Computed values

formula & case & method & remark & result \\
\hline
AlH(CH3)I adspecies on the Al termination of Al3Ta(110) & - & rev-vdW-DF2 & this method missed its lab check & ΔE_ads (negative for stable adsorption) -2.13 eV; reaction energy to form it from solid aluminum and gaseous CH4, HI and H2 -2.03 eV \\
gas-phase dissociative ionization e⁻ + CH2OMe → OCH3⁺ (rearranged) + CH2 + 2 e⁻ & parent molecule: methoxymethyl radical & CCSD(T)//ωB97X-D3(BJ) & not checked against measurements & reaction threshold energy from thermochemistry at 0 K 11.28 eV \\
Al(CH3)2* on Mo(110) & - & optB88-vdW//rev-vdW-DF2 & the same calculation in rev-vdW-DF2 missed its lab check; some starts fell apart, so it may be short-lived & ΔE_f (vs. Al(s), CH4(g), H2(g)) -0.27 eV \\
δ-Ni2Si(100) slab in which one Si atom 3.1 Å below the Ni-terminated surface is replaced by In & lattice parameters b < a < c & BEEF-vdW on rescaled rev-vdW-DF2 geometries & the same calculation in rev-vdW-DF2 missed its lab check on pure metals & segregation energy ΔE_seg referenced to a like site 3.5 Å beneath the surface (negative values favour this site) 0.05 eV \\
the reaction CHC* → C2* + H* on Co/Si-terminated CoSi2(110) & - & optB88-vdW//rev-vdW-DF2 & the same calculation in rev-vdW-DF2 missed its lab check & activation energy from the adsorbed reactant 1.31 eV \\
the aqueous cleavage of the Ge-Si bond of Ge(SiH3)(OH)2-SiH3 (a cluster model of SiGe) by water (helped by F⁻) & 3 further explicit waters, etchant at 1 mol/L, associative path & ωB97M-V/C-PCM//B3LYP-D4 & this method missed its lab check; ωB97M-V's barriers for Ge and SiGe are far above those from measured etch rates & Gibbs free energy of activation ΔG‡ at 25 °C for the greatest climb from the reactants or any previously reached minimum 121.5 kJ/mol; log10 of the Eyring rate constant per bond (s⁻¹) at 25 °C and 1 M etchant -8.5 \\
the reaction NiCp(NO)(g) + 2/3 Si3H8(g) → NiSi2(s) + CpH(g) + 13/6 H2(g) + NO(g) & - & optB88-vdW//rev-vdW-DF2 & this method missed its lab check, putting depositions too far uphill & ΔE_rxn (electronic) -0.30 eV; ΔG at 200 °C with each gas at 1 bar -1.72 eV; ΔG at 300 °C with each gas at 1 bar -1.99 eV; ΔG at 400 °C with each gas at 1 bar -2.26 eV \\
hydroxylated hexagonal La2O3(0001), with 10.0 OH per nm² & reaction O-H* + HfCl4 → O-HfCl3* + HCl (first ligand exchange), 1.20 nm² cell & transition-state theory on r2SCAN+rVV10 & this method missed its lab check on barriers; a higher saddle may lie on the way; a lower path may exist; other bonds change too; the saddle may be that of another motion & log10 of the rate constant in s⁻¹ from the adsorbed state at 100 °C -13.8; log10 of the rate constant in s⁻¹ from the adsorbed state at 200 °C -8.2; log10 of the rate constant in s⁻¹ from the adsorbed state at 300 °C -4.5; log10 of the rate constant in s⁻¹ from the adsorbed state at 400 °C -1.9 \\